According to GGA-PBE, rutile NbO2 (space group P4_2/mnm) has a heat of formation of -2.51 eV atom⁻¹. As measured, it has a formation enthalpy of -797 kJ/mol (rutile type).